{"formula": "Zr₂S", "sg": "P6₃/mmc", "xc": "LDA", "density of states N(E) averaged over approximately EF ± 0.4 eV [states/eV per atom]": 0.601}
{"formula": "MgZnRhO₄", "sg": "Imma", "case": "In_Zn, 1 of 4 replaced", "xc": "PBEsol", "density of states N(E) averaged over approximately EF ± 0.4 eV [states/eV per atom]": 0.539, "spin polarization near the Fermi level [%]": -3.89, "net spin magnetization integrated over the cell [μ_B]": 0.383, "highest spin moment of any atom [μ_B]": 0.170}
{"formula": "δ-MoN", "sg": "P6₃mc", "case": "Ir_Mo (site 1 of 2), 4.17% Ir doping", "xc": "r2SCAN", "density of states N(E) averaged over approximately EF ± 0.4 eV [states/eV per atom]": 0.349}
{"formula": "Hf₆RuAl₂", "sg": "P6̄2m", "xc": "HISS", "density of states N(E) averaged over approximately EF ± 0.4 eV [states/eV per atom]": 0.687}
{"formula": "gamma-brass Cu₉Al₄", "case": "neutral V_Cu (site 4 of 6), 52-atom host supercell", "xc": "r2SCAN+D4", "density of states N(E) averaged over approximately EF ± 0.4 eV [states/eV per atom]": 0.200}
{"formula": "MnRhP", "sg": "P-62m", "xc": "r2SCAN", "density of states N(E) averaged over approximately EF ± 0.4 eV [states/eV per atom]": 0.432, "spin polarization near the Fermi level [%]": -34.75, "highest spin moment of any atom [μ_B]": 3.636}
{"formula": "Rh2Cu2Zn3", "sg": "R-3m", "case": "Ru substituting for Rh, 25% Ru", "xc": "PBEsol", "density of states N(E) averaged over approximately EF ± 0.4 eV [states/eV per atom]": 0.611}
{"formula": "Mg₂Pd₃Si", "sg": "R3̄m", "case": "Al_Si, 1 of 4 replaced", "xc": "PBEsol", "density of states N(E) averaged over approximately EF ± 0.4 eV [states/eV per atom]": 0.280}
{"formula": "Sr₂Ca₃LaTe₆", "sg": "C2/m", "xc": "WC", "density of states N(E) averaged over approximately EF ± 0.4 eV [states/eV per atom]": 0.293}
{"formula": "YCoIn5", "sg": "P4/mmm", "case": "neutral Co vacancy, 28-atom cell", "xc": "LDA", "density of states N(E) averaged over approximately EF ± 0.4 eV [states/eV per atom]": 0.468}
{"formula": "PtAu₄Ag", "sg": "Cmmm", "case": "neutral Au_Ag, 36-atom host supercell", "xc": "PBEsol", "density of states N(E) averaged over approximately EF ± 0.4 eV [states/eV per atom]": 0.311}
{"formula": "ordered Hf₀.₅Zr₀.₂₅Ti₀.₂₅N", "sg": "P3m1", "case": "S_N (next to 6 Hf), 1 of 16 replaced", "xc": "rev-vdW-DF2", "density of states N(E) averaged over approximately EF ± 0.4 eV [states/eV per atom]": 0.312}
{"formula": "ordered CaIn₂.₅Ga₀.₅", "sg": "I4/mmm", "case": "Pb_In (next to 4 Ca, 2 Ga and 6 In), 1 of 20 replaced", "xc": "r2SCAN+rVV10+SOC", "density of states N(E) averaged over approximately EF ± 0.4 eV [states/eV per atom]": 0.461}
{"formula": "SrPd₁₂", "sg": "Immm", "case": "neutral Nᵢ, 26-atom host supercell", "xc": "r2SCAN+D3(BJ)", "density of states N(E) averaged over approximately EF ± 0.4 eV [states/eV per atom]": 1.205}
{"formula": "YAgAl", "sg": "P-6m2", "xc": "AM05", "density of states N(E) averaged over approximately EF ± 0.4 eV [states/eV per atom]": 0.632}
{"formula": "Cu₅AlP", "sg": "P4/mmm", "case": "As_P, 1 of 4 replaced", "xc": "r2SCAN", "density of states N(E) averaged over approximately EF ± 0.4 eV [states/eV per atom]": 0.295}
{"formula": "SrYCr₂O₈", "sg": "I4̄m2", "xc": "LDA", "density of states N(E) averaged over approximately EF ± 0.4 eV [states/eV per atom]": 0.532, "spin polarization near the Fermi level [%]": 30.47, "highest spin moment of any atom [μ_B]": 0.268}
{"formula": "Mg3AlB8", "sg": "P6/mmm", "case": "neutral Al-on-Mg antisite (site 1 of 2), 48-atom cell", "xc": "SOGGA", "density of states N(E) averaged over approximately EF ± 0.4 eV [states/eV per atom]": 0.175}
{"formula": "Co3Ni5Ge8", "sg": "Pm", "case": "Sb substituting for Ge (site 2 of 8), 1 in 16", "xc": "PBEsol", "density of states N(E) averaged over approximately EF ± 0.4 eV [states/eV per atom]": 0.383}
{"formula": "Ru₂Co", "sg": "P3̄m1", "case": "Pd_Ru, 1 of 18 replaced", "xc": "r2SCAN+rVV10", "density of states N(E) averaged over approximately EF ± 0.4 eV [states/eV per atom]": 1.123, "spin polarization near the Fermi level [%]": -16.13, "highest spin moment of any atom [μ_B]": 2.005}
{"formula": "RuRhCoAl3", "sg": "P3m1", "case": "Si substituting for Al (next to 6 Al, 3 Co, 2 Rh and 3 Ru), 1 in 18", "xc": "r2SCAN+rVV10", "density of states N(E) averaged over approximately EF ± 0.4 eV [states/eV per atom]": 0.217}
{"formula": "B6C", "sg": "R-3m", "case": "Ga substituting for C, 12.5% Ga", "xc": "LDA", "density of states N(E) averaged over approximately EF ± 0.4 eV [states/eV per atom]": 0.077}
{"formula": "ordered Hf₀.₇₅Zr₀.₂₅N", "sg": "R3m", "case": "neutral V_Zr, 32-atom host supercell", "xc": "rMS-RPBEl", "density of states N(E) averaged over approximately EF ± 0.4 eV [states/eV per atom]": 0.313}
{"formula": "Mn2FeGa", "sg": "Fm-3m", "xc": "PBEsol", "density of states N(E) averaged over approximately EF ± 0.4 eV [states/eV per atom]": 1.028, "spin polarization near the Fermi level [%]": 30.07, "highest spin moment of any atom [μ_B]": 2.585}